Computed values

Within DFT (r2SCAN), LiInSi$_2$O$_6$ (C2/c) is found to have a mean Bader charge (Li) of 0.91 e, a mean Bader charge (In) of 2.04 e, a mean Bader charge (Si) of 3.34 e and a mean Bader charge (O) of -1.60 e.

Nd$_3$TiSb$_5$ (P6$_3$/mcm) was studied in r2SCAN+rVV10, where its mean Bader charge (Nd) equals 1.49 e, its mean Bader charge (Ti) equals 1.23 e and its mean Bader charge (Sb) equals -1.14 e.

Ca$_4$PdAl$_3$ (Pmm2) was studied in DFT (r2SCAN), where its mean Bader charge (Ca) equals 1.32 e, its mean Bader charge (Pd) equals -2.32 e and its mean Bader charge (Al) equals -0.99 e.

Rh$_2$BiSb (P-6m2) was studied in DFT (r2SCAN), where its mean Bader charge (Rh) equals -0.47 e, its mean Bader charge (Bi) equals 0.49 e and its mean Bader charge (Sb) equals 0.46 e.

Within DFT (r2SCAN), ScNi$_4$Al$_8$ (I4/mmm) is found to have a mean Bader charge (Sc) of 1.50 e, a mean Bader charge (Ni) of -2.48 e and a mean Bader charge (Al) of 1.05 e.

Within DFT (r2SCAN), Sr$_3$Pd$_2$Zn$_2$P$_4$ (P-3m1) is found to have a mean Bader charge (Sr) of 1.43 e, a mean Bader charge (Pd) of -0.54 e, a mean Bader charge (Zn) of 0.63 e and a mean Bader charge (P) of -1.12 e.

Sr2ZrPd3Sb4 (P-4m2) was studied in DFT (r2SCAN), where its mean Bader charge (Sr) equals 1.44 e, its mean Bader charge (Zr) equals 1.43 e, its mean Bader charge (Pd) equals -0.75 e and its mean Bader charge (Sb) equals -0.51 e.

Zr$_2$Ti$_5$Ni$_2$Al (P4/mbm) was studied in DFT (r2SCAN), where its mean Bader charge (Zr) equals 0.76 e, its mean Bader charge (Ti) equals 0.88 e, its mean Bader charge (Ni) equals -2.21 e and its mean Bader charge (Al) equals -1.52 e.

Cu$_2$CdO$_4$ (I4$_1$/amd) was studied in DFT (r2SCAN), where its mean Bader charge (Cu) equals 1.32 e, its mean Bader charge (Cd) equals 1.33 e and its mean Bader charge (O) equals -0.99 e.

Within DFT (r2SCAN), Nb$_2$CoIr$_5$ (Amm2) is found to have a mean Bader charge (Nb) of 1.59 e, a mean Bader charge (Co) of 0.17 e and a mean Bader charge (Ir) of -0.67 e.

Within DFT (r2SCAN), Ti$_3$Mn$_2$Co (P4/mmm) is found to have a mean Bader charge (Ti) of 1.20 e, a mean Bader charge (Mn) of -1.14 e and a mean Bader charge (Co) of -1.30 e.

BaSr$_3$Au$_3$ (Cmcm) was studied in DFT (r2SCAN), where its mean Bader charge (Ba) equals 0.99 e, its mean Bader charge (Sr) equals 1.23 e and its mean Bader charge (Au) equals -1.56 e.